Q: What does HISS give for interstitial H in a-InGaZnO<sub>4</sub> cooled at a rate of 3 K ps⁻¹ (Δμ = 0 relative to ½H<sub>2</sub>, E<sub>F</sub> = CBM, sample 8 with 168 atoms) (remark: a learned potential made the glass; the activation energy is too high, to judge by measurements)?
A: The lowest formation energy plus long-range migration barrier (charge +1) is 0.66 eV.